Relaxed structures from a DFT study of interstitial B at the C core of the Frank partial of vacancy type in SiC (P63mc)

They can include metastable forms and reference structures, such as a clean host or a free molecule. Learned potentials proposed many of the starting structures, and made any amorphous part.

The defect in the dipole's cell (BC360Si360, charge +1), relaxed in r2SCAN:
721
Lattice="15.9459 -19.0004 0.0069 16.0182 19.0004 0.1043 0 0 12.3107" pbc="T T T"
C 15.934 -9.073 0.032
Si 19.472 -8.438 0.049
C 14.199 -6.486 0.048
C 21.251 -9.003 0.052
C 19.483 -6.551 0.07
Si 15.988 -5.931 0.066
Si 21.237 -5.87 0.073
C 16.042 -4.061 0.098
C 21.258 -4.004 0.092
C 10.724 -3.701 0.062
Si 17.809 -3.44 0.105
Si 12.578 -3.34 0.09
C 17.898 -1.567 0.143
C 12.788 -1.522 0.143
Si 11.117 -0.86 0.149
Si 16.164 -0.937 0.148
Si 21.371 -0.915 0.147
C 9.017 2.884 0.103
C 14.306 3.409 0.148
Si 10.767 3.761 0.133
Si 21.254 3.994 0.145
Si 16.045 4.057 0.144
C 10.697 5.607 0.106
Si 7.112 5.741 0.062
C 16.016 5.929 0.118
C 21.279 5.856 0.106
Si 12.467 6.378 0.111
Si 17.775 6.571 0.112
C 7.124 7.645 0.062
C 12.468 8.252 0.092
C 17.768 8.463 0.09
Si 10.659 8.677 0.082
Si 15.991 9.077 0.089
C 10.66 10.556 0.064
C 11.177 0.932 0.2
C 16.153 0.928 0.18
Si 14.423 1.55 0.183
Si 19.553 1.552 0.216
C 19.5 3.423 0.152
C 21.287 0.916 0.301
Si 9.397 1.099 0.253
Si 6.211 0.278 1.237
C 25.256 0.463 1.345
C 8 -3.249 1.45
Si 4.413 -2.322 1.43
C 4.406 -0.361 1.355
Si 0.758 0.324 1.433
C 16.767 -16.754 1.477
C 18.608 -14.202 1.525
C 13.227 -14.034 1.504
Si 15.024 -13.485 1.517
C 15.038 -11.567 1.545
C 9.729 -11.09 1.521
Si 13.283 -10.818 1.539
C 7.944 -8.375 1.507
Si 11.514 -8.141 1.541
C 6.164 -5.66 1.488
Si 7.972 -5.205 1.481
C 2.597 -2.908 1.453
Si 24.235 -1.105 1.537
C 30.873 -0.308 1.543
Si 27.179 0.533 1.481
C 6.327 2.278 1.492
Si 2.643 2.879 1.477
Si 20.396 -13.52 1.55
C 20.397 -11.594 1.575
Si 18.603 -10.998 1.563
C 18.597 -9.099 1.581
C 13.264 -8.925 1.556
C 23.922 -8.756 1.599
Si 16.83 -8.458 1.577
Si 22.117 -8.311 1.595
C 16.847 -6.569 1.602
C 22.118 -6.444 1.609
C 11.523 -6.257 1.559
Si 18.614 -5.94 1.612
Si 13.347 -5.832 1.59
Si 23.864 -5.716 1.599
C 18.655 -4.067 1.639
C 13.412 -3.982 1.633
C 23.846 -3.896 1.596
Si 15.202 -3.42 1.644
Si 20.406 -3.407 1.639
Si 9.858 -2.993 1.6
Si 25.498 -2.982 1.591
C 29.099 -2.937 1.568
C 27.36 2.524 1.565
Si 29.179 3.03 1.58
Si 8.045 3.296 1.621
Si 23.879 3.806 1.578
C 8.024 5.201 1.612
C 23.933 5.653 1.59
Si 25.753 6.01 1.604
Si 9.778 6.091 1.638
Si 20.418 6.511 1.643
C 9.795 7.972 1.623
Si 7.979 8.367 1.603
C 15.123 8.42 1.632
C 20.417 8.395 1.623
Si 23.994 8.731 1.612
Si 13.329 8.939 1.628
Si 18.653 9.075 1.624
C 13.315 10.837 1.607
C 18.634 10.972 1.606
Si 11.506 11.292 1.6
Si 22.202 11.421 1.607
Si 16.849 11.629 1.605
C 11.49 13.207 1.589
C 16.826 13.551 1.586
Si 13.208 14.083 1.582
Si 18.618 14.164 1.582
Si 14.954 16.752 1.559
C 15.317 -1.557 1.688
C 20.506 -1.546 1.68
C 10.202 -1.174 1.728
Si 13.6 -0.92 1.707
Si 18.751 -0.938 1.688
C 13.61 0.921 1.738
C 18.713 0.927 1.745
Si 16.979 1.561 1.722
C 11.693 3.318 1.691
C 16.905 3.438 1.687
C 22.096 3.363 1.688
Si 13.428 3.99 1.685
Si 18.65 4.057 1.686
C 13.377 5.839 1.655
C 18.645 5.933 1.655
Si 15.132 6.536 1.653
C 9.183 0.003 1.76
Si 11.883 1.507 1.767
Si 22.175 1.517 1.879
B 8.003 -0.356 2.396
Si 24.479 1.279 2.831
C 6.733 -0.618 2.892
C 14.03 -16.691 3.01
Si 15.858 -16.096 3.021
Si 12.378 -13.293 3.048
Si 8.846 -7.842 3.046
C 8.833 -5.934 3.031
Si 5.27 -4.988 3.022
C 5.261 -3.064 2.993
Si 7.066 -2.624 2.973
C 1.677 -0.33 2.969
C 28.049 -0.27 3.043
Si 3.499 0.305 2.952
C 3.561 2.234 3.013
Si 5.373 2.91 3.041
C 15.905 -14.172 3.052
Si 17.703 -13.555 3.067
C 17.713 -11.638 3.095
C 12.381 -11.378 3.073
Si 15.938 -10.968 3.089
Si 21.261 -10.891 3.121
Si 10.635 -10.562 3.063
C 15.935 -9.074 3.109
C 21.251 -9.004 3.129
C 10.598 -8.668 3.074
Si 14.179 -8.365 3.102
Si 19.473 -8.438 3.126
Si 24.795 -8.048 3.139
C 19.483 -6.551 3.148
C 14.2 -6.487 3.127
C 24.797 -6.177 3.137
Si 15.988 -5.932 3.145
Si 10.667 -5.565 3.097
Si 26.517 -5.275 3.134
C 10.72 -3.695 3.143
Si 22.996 -3.32 3.134
C 26.491 -3.346 3.128
Si 28.148 -2.337 3.102
C 23.165 -1.423 3.108
Si 29.942 0.356 3.079
C 24.698 3.098 3.095
Si 26.541 3.33 3.114
C 5.372 4.864 3.083
C 26.599 5.253 3.139
Si 7.11 5.736 3.14
Si 23.076 6.335 3.141
C 7.124 7.642 3.139
C 23.076 8.212 3.149
C 10.66 10.555 3.141
C 21.298 10.852 3.147
C 15.968 10.977 3.148
Si 14.168 11.548 3.142
Si 19.522 11.573 3.145
C 14.136 13.489 3.124
C 19.496 13.485 3.127
Si 15.913 14.182 3.122
C 15.882 16.112 3.102
Si 17.696 16.743 3.096
Si 21.238 -5.87 3.151
C 16.042 -4.061 3.179
C 21.259 -4.004 3.17
Si 17.808 -3.44 3.184
Si 12.573 -3.34 3.18
C 17.897 -1.567 3.223
Si 16.162 -0.937 3.233
Si 21.372 -0.915 3.225
C 8.993 2.859 3.188
C 14.306 3.408 3.23
C 19.5 3.423 3.229
Si 10.753 3.75 3.22
Si 21.254 3.994 3.222
Si 16.045 4.057 3.223
C 10.69 5.6 3.186
C 16.015 5.929 3.196
C 21.278 5.856 3.184
Si 12.463 6.374 3.19
Si 17.775 6.571 3.191
C 12.467 8.249 3.17
C 17.768 8.463 3.169
Si 10.658 8.675 3.16
Si 21.32 8.959 3.158
Si 15.99 9.075 3.167
C 12.762 -1.519 3.264
Si 11.077 -0.875 3.317
C 16.15 0.928 3.263
Si 14.419 1.549 3.274
Si 19.554 1.552 3.294
C 11.107 0.915 3.355
C 21.288 0.916 3.378
Si 9.31 1.063 3.475
C 25.258 0.463 4.422
C 7.976 -3.319 4.51
C 2.587 -2.915 4.538
Si 4.396 -2.325 4.532
C 4.362 -0.365 4.506
Si 6.144 0.244 4.45
Si 0.753 0.323 4.521
C 16.764 -16.754 4.557
C 18.607 -14.201 4.604
C 13.227 -14.034 4.582
Si 15.024 -13.486 4.595
Si 20.394 -13.519 4.629
C 15.038 -11.568 4.623
C 9.729 -11.091 4.599
Si 18.603 -10.998 4.641
Si 13.283 -10.819 4.616
C 13.264 -8.926 4.634
C 7.943 -8.378 4.583
Si 11.514 -8.142 4.619
C 11.522 -6.258 4.636
C 6.152 -5.678 4.565
Si 7.96 -5.235 4.557
C 29.098 -2.938 4.647
Si 24.236 -1.106 4.615
C 30.87 -0.308 4.623
Si 27.179 0.533 4.559
C 6.302 2.271 4.574
C 27.36 2.524 4.643
Si 2.64 2.88 4.562
Si 14.952 16.751 4.639
C 20.397 -11.593 4.652
C 18.597 -9.099 4.659
C 23.922 -8.756 4.677
Si 16.83 -8.458 4.655
Si 22.117 -8.312 4.673
C 16.848 -6.57 4.68
C 22.118 -6.444 4.686
Si 18.615 -5.94 4.69
Si 13.346 -5.833 4.67
Si 23.865 -5.716 4.677
C 18.656 -4.067 4.717
C 13.41 -3.985 4.714
C 23.847 -3.896 4.674
Si 15.2 -3.42 4.724
Si 20.406 -3.407 4.717
Si 9.814 -3.013 4.677
Si 25.498 -2.982 4.669
Si 29.179 3.029 4.658
Si 8.024 3.291 4.711
Si 23.879 3.806 4.655
C 8.02 5.2 4.69
C 23.933 5.653 4.668
C 13.376 5.839 4.733
C 18.645 5.933 4.733
Si 25.753 6.01 4.682
Si 9.774 6.09 4.717
Si 15.131 6.536 4.731
Si 20.418 6.511 4.721
C 9.794 7.972 4.701
Si 7.979 8.367 4.68
C 15.123 8.42 4.71
C 20.417 8.395 4.701
Si 23.993 8.729 4.689
Si 13.328 8.938 4.706
Si 18.653 9.074 4.706
C 13.315 10.836 4.685
C 18.633 10.971 4.69
Si 11.506 11.292 4.678
Si 22.195 11.412 4.687
Si 16.848 11.627 4.685
C 11.49 13.206 4.666
C 16.823 13.548 4.666
Si 13.207 14.083 4.66
Si 18.614 14.16 4.664
C 15.312 -1.557 4.773
C 20.507 -1.546 4.758
C 9.962 -1.183 4.845
Si 13.595 -0.917 4.802
Si 18.752 -0.938 4.767
C 13.6 0.925 4.824
C 18.714 0.927 4.823
Si 16.981 1.563 4.801
C 11.69 3.32 4.772
C 16.906 3.439 4.765
C 22.096 3.363 4.765
Si 13.424 3.991 4.764
Si 18.651 4.057 4.763
Si 11.868 1.511 4.88
Si 22.177 1.517 4.955
C 8.765 -0.069 5.084
C 7.27 -0.543 5.695
Si 24.479 1.279 5.907
Si 7.162 -2.504 6.006
Si 3.486 0.305 6.049
C 14.029 -16.69 6.089
Si 15.857 -16.096 6.101
C 15.905 -14.171 6.13
Si 17.702 -13.554 6.146
Si 12.378 -13.293 6.125
Si 10.636 -10.563 6.141
Si 8.845 -7.846 6.124
C 8.83 -5.944 6.107
Si 5.3 -4.95 6.098
C 5.327 -3.001 6.064
C 1.666 -0.328 6.062
C 28.049 -0.27 6.121
C 3.556 2.238 6.097
Si 5.373 2.916 6.123
C 17.713 -11.637 6.173
C 12.381 -11.379 6.151
Si 15.938 -10.968 6.167
Si 21.26 -10.889 6.199
C 15.934 -9.074 6.187
C 21.251 -9.003 6.207
C 10.599 -8.67 6.151
Si 14.179 -8.365 6.18
Si 19.473 -8.438 6.204
Si 24.795 -8.048 6.217
C 19.484 -6.551 6.225
C 14.2 -6.488 6.205
C 24.797 -6.177 6.215
Si 15.988 -5.932 6.222
Si 21.238 -5.87 6.228
Si 10.662 -5.569 6.174
Si 26.516 -5.275 6.212
C 21.26 -4.004 6.247
C 10.708 -3.702 6.216
Si 22.997 -3.32 6.212
C 26.49 -3.346 6.206
Si 28.148 -2.337 6.181
C 23.166 -1.424 6.185
Si 29.941 0.356 6.159
C 24.697 3.098 6.173
Si 26.541 3.33 6.192
C 5.37 4.869 6.162
C 26.599 5.253 6.216
Si 7.11 5.74 6.218
Si 23.076 6.336 6.219
C 7.123 7.645 6.216
C 12.466 8.249 6.248
C 23.077 8.212 6.227
C 17.768 8.463 6.248
Si 10.657 8.676 6.237
Si 21.32 8.958 6.237
Si 15.99 9.076 6.246
C 10.659 10.556 6.219
C 21.299 10.849 6.228
C 15.968 10.978 6.227
Si 14.168 11.548 6.221
Si 19.531 11.584 6.224
C 14.136 13.489 6.203
C 19.517 13.506 6.204
Si 15.913 14.183 6.202
C 15.881 16.112 6.183
Si 17.694 16.746 6.181
C 16.043 -4.062 6.256
Si 17.808 -3.44 6.262
Si 12.557 -3.337 6.252
C 17.897 -1.567 6.302
C 12.706 -1.511 6.326
Si 16.162 -0.936 6.311
Si 21.374 -0.914 6.302
C 16.15 0.93 6.339
C 8.985 2.853 6.266
C 14.307 3.41 6.306
C 19.502 3.423 6.306
Si 10.738 3.744 6.296
Si 21.255 3.994 6.3
Si 16.046 4.058 6.3
C 10.687 5.599 6.263
C 16.015 5.93 6.274
C 21.279 5.856 6.262
Si 12.46 6.373 6.267
Si 17.775 6.572 6.269
Si 10.994 -0.877 6.371
C 11.05 0.912 6.423
Si 14.419 1.553 6.35
Si 19.558 1.553 6.371
C 21.291 0.916 6.455
Si 9.226 1.016 6.533
Si 6.339 0.251 7.408
C 4.473 -0.35 7.526
C 25.256 0.463 7.5
C 16.764 -16.751 7.637
C 6.16 -5.668 7.641
Si 7.965 -5.22 7.628
C 7.995 -3.31 7.576
C 2.613 -2.9 7.612
Si 4.439 -2.301 7.594
Si 0.753 0.325 7.602
Si 27.178 0.534 7.637
C 6.337 2.289 7.643
Si 2.642 2.884 7.64
C 18.607 -14.198 7.683
C 13.227 -14.034 7.66
Si 15.024 -13.485 7.673
Si 20.395 -13.516 7.708
C 15.038 -11.567 7.7
C 20.397 -11.591 7.73
C 9.729 -11.091 7.676
Si 18.603 -10.997 7.719
Si 13.283 -10.819 7.694
C 18.597 -9.099 7.737
C 13.264 -8.927 7.711
Si 16.83 -8.458 7.732
C 7.943 -8.378 7.663
Si 11.513 -8.142 7.696
C 11.521 -6.258 7.713
Si 13.344 -5.831 7.745
Si 25.498 -2.982 7.747
C 29.098 -2.937 7.726
Si 24.236 -1.105 7.693
C 30.869 -0.306 7.705
C 27.359 2.525 7.721
Si 29.178 3.03 7.736
Si 23.879 3.806 7.733
C 23.933 5.653 7.746
C 11.49 13.207 7.745
C 16.832 13.555 7.743
Si 13.207 14.084 7.738
Si 18.627 14.174 7.74
Si 14.953 16.753 7.718
C 23.922 -8.755 7.754
Si 22.116 -8.311 7.75
C 16.848 -6.57 7.757
C 22.118 -6.443 7.764
Si 18.615 -5.94 7.767
Si 23.864 -5.716 7.755
C 18.657 -4.068 7.793
C 13.406 -3.982 7.786
C 23.846 -3.896 7.752
Si 15.195 -3.419 7.798
Si 20.407 -3.408 7.794
Si 9.819 -3.011 7.762
C 15.297 -1.554 7.841
C 20.511 -1.547 7.834
Si 18.757 -0.938 7.841
Si 8.035 3.306 7.781
C 11.689 3.319 7.841
C 16.91 3.44 7.841
C 22.096 3.363 7.844
Si 13.423 3.991 7.837
Si 18.653 4.058 7.84
C 8.025 5.211 7.769
C 13.375 5.84 7.81
C 18.646 5.934 7.811
Si 25.753 6.01 7.759
Si 9.775 6.095 7.793
Si 15.13 6.536 7.808
Si 20.419 6.512 7.799
C 9.794 7.975 7.778
Si 7.979 8.369 7.757
C 15.122 8.421 7.788
C 20.418 8.395 7.78
Si 23.994 8.73 7.768
Si 13.328 8.939 7.783
Si 18.654 9.078 7.782
C 13.315 10.837 7.763
C 18.637 10.978 7.766
Si 11.506 11.293 7.756
Si 22.198 11.419 7.764
Si 16.852 11.632 7.762
C 9.96 -1.18 7.939
Si 13.572 -0.915 7.862
C 13.588 0.927 7.889
C 18.72 0.927 7.898
Si 11.847 1.506 7.933
Si 16.989 1.564 7.873
Si 22.177 1.518 8.034
C 8.772 -0.072 8.186
C 7.288 -0.554 8.769
Si 24.478 1.279 8.986
C 5.34 -2.995 9.139
Si 7.177 -2.503 9.07
C 1.701 -0.322 9.124
Si 3.549 0.311 9.094
C 14.028 -16.689 9.167
Si 15.857 -16.093 9.178
C 15.904 -14.169 9.208
Si 17.702 -13.552 9.223
Si 12.378 -13.292 9.203
C 12.381 -11.378 9.229
Si 15.938 -10.968 9.245
Si 10.635 -10.562 9.218
C 10.598 -8.669 9.229
Si 8.846 -7.841 9.201
C 8.832 -5.938 9.183
Si 5.306 -4.942 9.173
C 28.047 -0.269 9.199
Si 29.939 0.357 9.236
C 3.574 2.241 9.168
Si 5.392 2.915 9.19
C 5.376 4.871 9.238
C 17.712 -11.636 9.251
Si 21.261 -10.888 9.277
C 15.934 -9.073 9.264
C 21.251 -9.002 9.285
Si 14.178 -8.365 9.256
Si 19.472 -8.438 9.282
Si 24.795 -8.047 9.295
C 19.483 -6.551 9.303
C 14.2 -6.488 9.28
C 24.797 -6.177 9.293
Si 15.988 -5.932 9.297
Si 21.238 -5.87 9.306
Si 10.664 -5.566 9.252
Si 26.516 -5.275 9.29
C 16.043 -4.062 9.329
C 21.259 -4.004 9.325
C 10.716 -3.701 9.297
Si 17.809 -3.44 9.336
Si 12.562 -3.336 9.328
Si 22.996 -3.32 9.29
C 26.49 -3.345 9.284
Si 28.148 -2.336 9.258
C 23.166 -1.423 9.263
C 8.996 2.863 9.341
C 24.697 3.098 9.251
Si 26.54 3.33 9.27
C 26.598 5.254 9.294
C 10.69 5.604 9.338
Si 7.112 5.745 9.295
C 21.279 5.856 9.34
Si 23.076 6.336 9.297
Si 12.462 6.375 9.344
Si 17.776 6.574 9.346
C 7.124 7.648 9.294
C 23.077 8.213 9.306
C 12.467 8.251 9.325
C 17.769 8.466 9.325
Si 10.658 8.678 9.315
Si 21.321 8.961 9.315
Si 15.991 9.078 9.323
C 10.659 10.557 9.296
C 21.302 10.854 9.305
C 15.97 10.981 9.304
Si 14.17 11.55 9.298
Si 19.534 11.589 9.301
C 14.14 13.492 9.28
C 19.523 13.511 9.282
Si 15.919 14.187 9.278
C 15.891 16.117 9.258
Si 17.712 16.753 9.252
C 17.901 -1.568 9.371
C 12.713 -1.51 9.402
Si 11.003 -0.869 9.443
Si 16.168 -0.936 9.375
Si 21.373 -0.915 9.38
C 16.16 0.93 9.405
Si 14.433 1.554 9.407
Si 19.556 1.552 9.449
C 14.311 3.412 9.377
C 19.501 3.423 9.384
Si 10.746 3.75 9.368
Si 21.255 3.995 9.378
Si 16.048 4.06 9.375
C 16.017 5.932 9.35
C 11.066 0.92 9.494
C 21.29 0.916 9.534
Si 9.244 1.028 9.6
Si 6.351 0.249 10.473
C 4.484 -0.35 10.6
C 25.256 0.464 10.578
C 16.768 -16.751 10.71
C 13.227 -14.033 10.738
C 7.944 -8.373 10.741
C 6.163 -5.662 10.719
Si 7.969 -5.212 10.706
C 8.002 -3.3 10.659
C 2.618 -2.898 10.689
Si 4.445 -2.299 10.665
Si 0.762 0.326 10.665
Si 27.177 0.534 10.714
C 6.348 2.291 10.72
Si 2.647 2.883 10.709
C 18.609 -14.199 10.758
Si 15.024 -13.484 10.751
Si 20.397 -13.518 10.782
C 15.038 -11.567 10.778
C 20.397 -11.592 10.808
C 9.729 -11.09 10.754
Si 18.603 -10.997 10.797
Si 13.283 -10.818 10.772
C 18.597 -9.099 10.814
C 13.264 -8.926 10.789
C 23.922 -8.755 10.833
Si 16.829 -8.458 10.81
Si 22.116 -8.311 10.828
Si 11.514 -8.142 10.774
C 16.847 -6.569 10.834
C 22.117 -6.443 10.842
C 11.522 -6.259 10.79
Si 18.614 -5.94 10.844
Si 13.347 -5.834 10.82
Si 23.864 -5.716 10.833
C 23.846 -3.895 10.83
Si 9.829 -3.004 10.84
Si 25.497 -2.982 10.825
C 29.1 -2.936 10.801
Si 24.235 -1.105 10.771
C 30.874 -0.305 10.775
C 27.359 2.525 10.799
Si 29.178 3.03 10.813
Si 8.043 3.314 10.849
Si 23.879 3.806 10.811
C 8.027 5.215 10.846
C 23.933 5.654 10.824
Si 25.753 6.011 10.837
Si 7.979 8.369 10.836
Si 23.994 8.733 10.846
C 13.315 10.838 10.839
C 18.638 10.979 10.843
Si 11.506 11.293 10.833
Si 22.2 11.423 10.841
Si 16.853 11.633 10.839
C 11.49 13.208 10.822
C 16.834 13.557 10.82
Si 13.208 14.085 10.815
Si 18.63 14.176 10.816
Si 14.956 16.754 10.792
C 18.655 -4.067 10.871
C 13.413 -3.986 10.859
Si 15.203 -3.421 10.872
Si 20.406 -3.407 10.872
C 15.325 -1.558 10.908
C 20.507 -1.546 10.912
Si 13.613 -0.915 10.917
Si 18.752 -0.939 10.919
C 13.631 0.927 10.945
C 11.703 3.332 10.911
C 16.906 3.439 10.919
C 22.096 3.363 10.921
Si 13.433 3.998 10.911
Si 18.651 4.057 10.918
C 13.381 5.845 10.887
C 18.646 5.933 10.888
Si 9.779 6.096 10.87
Si 15.134 6.539 10.885
Si 20.418 6.513 10.876
C 9.795 7.976 10.856
C 15.124 8.423 10.865
C 20.418 8.396 10.857
Si 13.329 8.94 10.86
Si 18.655 9.079 10.859
C 9.98 -1.172 11.021
C 18.715 0.927 10.976
Si 11.912 1.525 10.968
Si 16.981 1.562 10.95
Si 22.175 1.517 11.113
C 8.788 -0.059 11.26
C 7.291 -0.54 11.863
Si 7.175 -2.49 12.147
Si 24.478 1.279 12.064
C 14.03 -16.69 12.243
Si 5.307 -4.941 12.25
C 5.338 -2.99 12.219
C 1.684 -0.325 12.193
Si 3.514 0.309 12.151
C 3.57 2.238 12.24
Si 15.859 -16.095 12.253
C 15.906 -14.171 12.285
Si 17.703 -13.554 12.3
Si 12.377 -13.292 12.281
C 17.713 -11.637 12.329
C 12.38 -11.377 12.306
Si 15.938 -10.968 12.322
Si 10.635 -10.561 12.296
C 10.598 -8.666 12.307
Si 14.179 -8.364 12.335
Si 8.846 -7.836 12.281
C 8.833 -5.926 12.265
Si 10.669 -5.565 12.328
Si 28.149 -2.336 12.335
C 23.164 -1.423 12.341
C 28.049 -0.269 12.275
Si 29.943 0.357 12.311
Si 5.386 2.914 12.259
C 24.697 3.098 12.329
Si 26.54 3.33 12.347
C 5.376 4.867 12.315
C 15.886 16.115 12.334
Si 17.703 16.749 12.324
Si 21.261 -10.889 12.355
Si 24.795 -8.047 12.373
C 24.797 -6.177 12.37
Si 26.517 -5.275 12.367
Si 22.995 -3.32 12.367
C 26.491 -3.345 12.361
C 26.598 5.254 12.372
Si 23.076 6.336 12.374
C 23.077 8.213 12.382
Si 21.321 8.962 12.392
C 21.302 10.855 12.382
C 15.969 10.98 12.38
Si 14.169 11.549 12.375
Si 19.534 11.587 12.379
C 14.138 13.49 12.356
C 19.523 13.511 12.361
Si 15.916 14.185 12.354
